Calculated properties

Crystal	Symmetry	Case	Method	ΔHf [eV/atom]
Sc4NiTe2	I4/mcm	-	GGA-PBE	-0.8
(PCl3)(POCl2F)	P-1	-	r2SCAN+D4	-1.3
HB3O5	P2_1	-	GGA-PBE	-2.0
BaXeF8	P1	-	r²SCAN	-1.8
ReMn2	Fd-3m	-	GGA-PBE	-0.1
B3O4Cl	C2	-	r2SCAN+rVV10	-2.3
CsWCl4	Cmcm	-	r2SCAN+U+rVV10	-1.4
CaCeF6	Fm-3m	-	r²SCAN	-4.0
ScW2Rh	P4mm	treated as non-magnetic	r²SCAN	-0.4
Cs2CuSb	Cmme	-	HSEsol	-0.3
K6MgBi3	P6_3/mmc	-	GGA-PBEsol	-0.3
Au2TiGa	Fm-3m	-	GGA-PBE	-0.3